## SrIr$_2$Si$_2$ (I4/mmm)
PBEsol results
volume: 17 Å³/atom

## HfV$_3$C$_4$ (Pm$\bar{3}$m)
r2SCAN-L results
volume: 10 Å³/atom

## Ba$_2$SrCdS$_4$ (P2/m)
AM05 results
volume: 28 Å³/atom

## Hf4Fe (I4/m), at 6 GPa
MACE-MPA-0 (machine-learned potential) results
volume: 18 Å³/atom

## Ga2SSe2 (Cm)
PET-OMAD-S (machine-learned potential) results
volume: 23 Å³/atom

## In$_2$SbGaAlAs$_5$ (Cm)
PBEsol results
volume: 26 Å³/atom

## Na2SrPbCl6 (R3)
r2SCAN+SOC results
volume: 29 Å³/atom

## Mg$_2$SnZn$_2$Te$_5$ (Imm2)
PBEsol results
volume: 33 Å³/atom